DFT results

| compound | space group | system | functional | remark | result |
|---|---|---|---|---|---|
| Mn3Cd3O8 | C2/m | -0.75% uniaxial strain along [010] | DFT (PBEsol) | doubtful | density of states within about 0.4 eV of the Fermi level 0.263 states/eV per atom; spin polarisation near the Fermi level -24.27 % |
| Ge2Au2Te5 | P-3m1 | P-3m1 order with 29% unlike pairs | r2SCAN meta-GGA | - | density of states within about 0.4 eV of the Fermi level 0.434 states/eV per atom |
| ZrPbCl₆ | Pmma | - | DFT-LDA | doubtful | density of states within about 0.4 eV of the Fermi level 0.294 states/eV per atom |
| W₃Nb₃C₅ | Cm | uniaxial strain ε = +0.8% along [100] | PW91 | - | density of states within about 0.4 eV of the Fermi level 0.418 states/eV per atom |